[DFT-PBEsol] BiTi4N2S [P-6m2], substitutional Sn on the Ti site (site 1 of 2), 1-in-16 replacement: near-Fermi-level density of states (DOS, window half-width ≈ 0.4 eV) = 0.549 states/eV per atom